YZr$_{2}$CuGa$_{2}$ (Cmcm, orthorhombic), without spin polarization by r2SCAN -> atomic volume 20.1 Å³/atom